DFT results

| Crystal | System | Functional | Remark | Initial-state O 1s binding-energy shift (relative to its element's mean in the defect-free film) [eV] | Initial-state O 1s binding-energy shift (relative to the same atom without the defect) [eV] |
|---|---|---|---|---|---|
| amorphous phase of InGaZnO$_{4}$ (270 K/ps quench) | O atom (bonded to 2 In and 1 Ga; 1.74 Å from the defect) at interstitial H (charge -1; as a hydroxyl; nearest metals In at 2.5 Å, In at 2.5 Å, In at 2.8 Å, Zn at 2.8 Å and In at 3.0 Å) | r²SCAN | not checked against measurements; a learned potential made the glass; metals trap two of the electrons, and in HSE06 such forms are almost never as stable as charge +1; without the cell's charged background, about 0.2 eV higher per unit of positive charge; with the core hole its sign may differ | -0.42 | -0.65 |